{"formula": "Ba₇SrS₈", "sg": "P6̄m2", "xc": "PBEsol", "formation energy referenced to the P63/mmc phases of BaS and SrS [meV per atom]": 6.352}